Computed values

Within r²SCAN, an O atom (bonded to 2 Ga and 1 Zn; 2.93 Å from the defect) at interstitial H (charge -1; as H on metal; nearest metals Ga at 1.6 Å, Zn at 3.1 Å, Zn at 3.2 Å, Ga at 3.2 Å and Zn at 3.3 Å) in InGaZnO$_{4}$ (amorphous, low density, 5.24 g/cm³) (remark: not checked against measurements; a learned potential made the glass; usually not the lowest form at this charge; without the cell's charged background, about 0.2 eV higher per unit of positive charge; with the core hole its sign may differ) is found to have an initial-state O 1s binding-energy shift (relative to its element's mean in the defect-free film) of -0.19 eV and an initial-state O 1s binding-energy shift (relative to the same atom without the defect) of -0.24 eV.